Q: What does DFT-r2SCAN give for the (130) surface of V4Si2C (space group Pbam) (ending in V over V and V)?
A: The electron work function is 4.24 eV.

Q: What does DFT-r2SCAN give for PdScSi(101) (space group Pnma, #62) (terminated by ScSi over Sc)?
A: The electron work function is 3.45 eV.

Q: What does DFT-r2SCAN give for Cu5La5O13(100) (space group P4/m, #83) (terminated by O over CuO)?
A: The electron work function is 5.14 eV.

Q: What does DFT-r2SCAN give for RuTb2B6(010) (space group Pbam, #55) (terminated by B over B)?
A: The electron work function is 4.57 eV.